ωB97M-V//ωB97X-D3(BJ) predicts that gaseous Fe(OAc)2 (name: bis(acetato)iron) has a ΔE_relax (cation, neutral geometry → cation geometry) of -0.54 eV and a change in anion energy upon optimization from the neutral structure (anion rearranges) of -0.58 eV. rev-vdW-DF2 gives an ordered monolayer of the alkyne C6H10 (R-C≡CH → RCC* + ½ H2, R = butyl) on pristine (0001) facet of Co (remark: this kind of calculation missed its lab check) a grafting density giving the lowest per-molecule energy (of 3.81, 4.76 and 5.44) of 4.76 molecules/nm². HSE06 on r²SCAN geometries gives an O atom (bonded to 3 In and 1 Ga; 3.65 Å from the defect) at interstitial H (charge -1; as H on metal; nearest metals Ga at 1.7 Å, In at 2.0 Å, Ga at 2.7 Å, In at 3.3 Å and In at 3.3 Å) in amorphous ternary oxide containing indium and gallium in a mole ratio of 1 to 1 (remark: such values missed their lab check; a learned potential made the glass; usually not the lowest form at this charge) a ¹⁷O quadrupole coupling C_Q (eQV_zz/h) of -3.23 MHz. r²SCAN + T-matrix and Boltzmann transport predicts that Al_{Ge} in tetragonal germanium oxide (charge state -1, free-carrier scattering neglected, defect concentration 1 × 10²⁰ cm⁻³, T = 300 K, RTA) (remark: this method missed its lab check on dopants that give free carriers; the defect's scattering is probably a little low) has a frequency at which the cumulative κ_L reaches 50% of its total of 3.9 THz and a phonon MFP Λ at κ_cum/κ_L = 50% of 75 nm. PBEsol on HSE06 geometries gives Fᵢ in quartz (silicon dioxide) (P3₂21) (charge 0, spin 1/2, about C1 symmetry, nucleus: O with 2 Si at 1.68 to 2.04 Å, with the most spin) an isotropic ¹⁷O hyperfine constant A_iso of -28.1 MHz, an anisotropic ¹⁷O hyperfine coupling constant b (A∥ = a + 2b) of -102 MHz, a ¹⁷O quadrupolar coupling constant C_Q of -9.55 MHz and a net spin within the atom's Voronoi cell of 0.665 electrons. HSE06 on r²SCAN geometries gives an O atom (bonded to 1 Ga and 3 Zn; 3.00 Å from the defect) at interstitial H (charge -1; as a hydroxyl; nearest metals Zn at 2.5 Å, In at 2.6 Å, Zn at 2.6 Å, Zn at 2.9 Å and Zn at 3.0 Å) in a-In–Ga–Zn–O with cation ratio In:Ga:Zn = 1:1:2 (remark: such values missed their lab check; a learned potential made the glass; it may ionize in a larger cell; metals trap two of the electrons, and in HSE06 such forms are almost never as stable as charge +1; includes a lasting rearrangement of the glass) a ¹⁷O quadrupole coupling C_Q (eQV_zz/h) of -1.03 MHz. HISS predicts that an O dangling bond with three Hf back bonds close to the interface of amorphous HfO₂ on monolayer WS₂ (in the amorphous HfO₂, 1.5 Å away from interface 2) (remark: one site in one model; a metastable level in HSE06; the defect moves or rebonds away from this site; the same calculation in HSE06 missed its lab check) has an E(+1/0) − E_v, 1L-WS₂ of 0.45 eV. r²SCAN+rVV10 predicts that a slab model of the orthorhombic Pca21 Hf₀.₅Zr₀.₅O₂ (100) surface (free-standing, 6 cation layers) (c is the polar axis, cation planes alternate between Hf and Zr, in-plane strain +3% (biaxial), nothing adsorbed) (remark: not checked against measurements) has an E_rel of the parent bulk at equal strain (ref. unstrained bulk m-phase, P21/c) of 122.6 meV per cation. optB88-vdW//rev-vdW-DF2 predicts that H adatom on Ru(0001) precovered with 2.0 CH₂CHCHCH₂ per nm² (slab cell with a surface area of 1.02 nm²) (remark: the same calculation in rev-vdW-DF2 missed its lab check on clean surfaces) has a formation energy referenced to gas-phase H₂ of -0.52 eV and a ΔΔE_ads vs. clean surface (positive = weaker binding) of 0.04 eV. LDA on r²SCAN+rVV10 geometries gives a shorted capacitor of polar (Pca21) Hf0.5Zr0.5O2 (111) between Ru(0001) electrodes (6 cation planes thick, ordered alloy, hcp Ru strained to fit the film, abrupt single-domain model, polarization counted from cubic fluorite, with Si in place of all the outermost cations at its top interface, polarized away from the top interface) (remark: the same calculation in HSE06 missed its lab check; the film became distorted at an interface) an electron barrier height for polarization directed away from the interface of 1.35 eV, a Φ_n (P pointing toward the interface) of 1.64 eV, a Schottky barrier for holes Φ_Bp (P away from the contact) of 2.53 eV and an E_F − E_V at the interface that the polarisation points towards of 2.24 eV. scalar-relativistic LDA predicts that the Cu + Cu system (two neutral atoms in free space) (lowest-energy state found, with respect to the isolated atoms) (remark: not checked against measurements) has a pair interaction energy at an interatomic distance of 0.25 Å of 8777.4 eV, a pair interaction energy at an interatomic distance of 0.3 Å of 5693.0 eV, a pair interaction energy at an interatomic distance of 0.35 Å of 3896.0 eV, a pair interaction energy at an interatomic distance of 0.4 Å of 2619.4 eV, a pair interaction energy at an interatomic distance of 0.45 Å of 1795.6 eV and a pair interaction energy at an interatomic distance of 0.5 Å of 1266.1 eV. B2GP-PLYP-D3(BJ)//ωB97X-D3(BJ) predicts that gaseous SbHCl (name: chlorohydridoantimony) (remark: not checked against measurements) has a VIE of 8.47 eV, an adiabatic ionization potential of 8.43 eV, an EA (vertical) of 1.43 eV, an electron affinity (adiabatic) of 1.58 eV and an anion vertical detachment energy of 1.63 eV. LC-ωPBE-D3(BJ)/SMD//B3LYP-D4 gives the aqueous cleavage of the Si-H bond of Si(OH)3-H by OH⁻ (3 further explicit waters, etchant at 1 mol/L, associative path) (remark: this method missed its lab check; the change with temperature is unreliable) a log10 of the per-bond transition state theory rate in s⁻¹ at 80 °C in 1 M etchant of 3.7. r²SCAN-D4//PBE0-D3(BJ) predicts that the gas-phase reaction Ti(MeCp)(NEt2)3 → Ti(MeCp)(NEt2)2 + NEt2 (remark: not checked against measurements) has a bond dissociation enthalpy at 298 K of 255.9 kJ/mol. r²SCAN+rVV10 gives a nonpolar o-phase (Pbcn) HfO₂ (100) film with 6 layers of metal ions and vacuum on both sides (indices based on a 4.9 × 5.7 × 5.2 Å unit cell, -1.5% in-plane biaxial strain, no adsorbates) (remark: the same calculation in HSE06 missed its lab check; the k-mesh can miss a band edge) an average bulk-referenced IP of the two surfaces of 8.01 eV. HSE06 on r²SCAN geometries gives an O atom (bonded to 1 In and 3 Zn; 3.07 Å from the defect) at an O vacancy (charge 0; the missing O was bonded to 1 Ga and 2 Zn; nearest metals Ga at 1.6 Å, Zn at 1.7 Å, Zn at 2.1 Å, Zn at 2.9 Å and Ga at 3.0 Å) in amorphous InGaZnO4 of low density (5.24 g/cm³) (remark: such values missed their lab check; a learned potential made the glass; includes a lasting rearrangement of the glass) a ¹⁷O quadrupole coupling C_Q (eQV_zz/h) of 1.99 MHz. scalar-relativistic r²SCAN gives an isolated system of one neutral lithium atom and one neutral iron atom (lowest-energy spin-unrestricted solution found) (remark: spin-contaminated, so the true ground state's may differ) a twice the total spin projection (2S_z) at 1.8 Å of 3 and a twice the total spin projection (2S_z) at 2 Å of 3. PBE0-D3(BJ)//ωB97X-D3(BJ) gives dissociative ionization of gas-phase YO(OH) by electron impact to give Y(OH)⁺ + O + 2e⁻ (remark: not checked against measurements) a thermochemical threshold E_th(0 K) of 12.14 eV. transition-state theory on RPBE//r²SCAN+rVV10 predicts that the etch step (*N)2(*NH)Si(NH2) + HF(g) → (*N)(*NH)SiF(NH2) + *NH (HF breaking the Si-N back bond (to *N)) on β-phase Si₃N₄(0001) with mixed surface termination, 6.0 NH₂ plus 6.0 NH per nm² (1.50 nm² slab cell) (remark: r2SCAN+rVV10 missed its lab check on barriers; a higher saddle may lie on the way) has a base-10 logarithm of the forward rate per unoccupied site in s⁻¹, from the gas at 1 Torr, 250 °C of -15.5, a base-10 logarithm of the forward rate per unoccupied site in s⁻¹, from the gas at 1 Torr, 600 °C of -8.3, a log10(k/s⁻¹) from the adsorbed state at 25 °C of -26.7, a log10(k/s⁻¹) from the adsorbed state at 250 °C of -9.9 and a log10(k/s⁻¹) from the adsorbed state at 600 °C of -0.9. r²SCAN+rVV10//rev-vdW-DF2 gives MoCl adsorbed on N-precovered Mo(110) with 7.1 N atoms per nm² (slab cell with a surface area of 1.12 nm²) (remark: the same calculation in rev-vdW-DF2 missed its lab check on clean surfaces) a formation energy E_f with respect to solid molybdenum and gaseous HCl and H₂ of -0.96 eV and a ΔΔE_ads vs. clean surface (positive = weaker binding) of -0.15 eV. rev-vdW-DF2//r²SCAN+rVV10 predicts that the reaction Al* + 3 F* + HI(g) → Al vacancy + AlF2I(g) + HF(g) at a top Al atom (originally bonded to 3 F and 3 O) on surface-fluorinated α-Al₂O₃(0001), 10.2 F nm⁻² (1.37 nm² cell of a rebuilt version of the surface) (remark: r2SCAN+rVV10 missed its lab check on which materials etch; the starting site has a lower form; the surface has many rebuilt forms, and lower ones may exist) has an overall reaction energy per atom removed of 4.37 eV. rev-vdW-DF2 predicts that CH₂CHCH₂ on δ-Ni₂Si(100), Ni-terminated, in the b < a < c axis setting (remark: this method missed its lab check) has a formation energy referenced to gas-phase CH₄ and H₂ of 1.94 eV. DFT (r2SCAN) predicts that an O vacancy with added 2 H near the interface of amorphous Al2O3 on amorphous InGaZn4O7 (2.2 Å into the amorphous InGaZn4O7 from interface 1) (remark: one site in one model; the glass itself may hold the carrier; the passivant doesn't stay bonded at the defect; includes a wider rearrangement of the stack; the same calculation in HSE06 missed its lab check) has a thermodynamic charge-state transition energy (+4/+2) measured from the valence band top of amorphous InGaZn₄O₇ of 0.77 eV. r²SCAN+rVV10 predicts that a full inhibitor layer of 3-hexyne (bound by hexyne + H* → C6H11*) on H-terminated Si(100)-(2×1), one H per surface dimer atom (A = 1.18 nm², θ = 3.4 molecules nm⁻²) (remark: this layer may not form) has a ⟨d(C–Si)⟩ for bonds to the surface of 1.88 angstrom, a mean Q_Bader of a molecule's largest adsorbed fragment of -0.72 e and a change in the cell's dipole moment from the uninhibited surface (positive if its positive end points outward) of 0.62 e Å.